Crystal & Space group & Case & Functional & Ionization potential [eV] \\
\hline
Ca$_3$Ti$_2$O$_7$ (0 0 1) & No. 139 & outermost layer TiO$_2$, subsurface Ca, from the bulk band edges & r2SCAN & 6.20 \\
Cu$_2$(PO$_4$)F (0 0 1) & No. 15 & outermost layer a half layer of Cu, subsurface OF, 2 O, Cu, O, P, P, O, Cu, 2 O, OF, 2 Cu and OF, from the bulk band edges & r2SCAN & 7.02 \\
BaCa$_2$Te$_3$ (10-10) & No. 164 & outermost layer a half layer of BaTe, subsurface CaTe, from the bulk band edges & HSE06 & 4.62 \\
clinopyroxene MgGeO3 & C2/c & (110) surface, ending in O over Mg, from the bulk band edges & HSE06 & 8.18 \\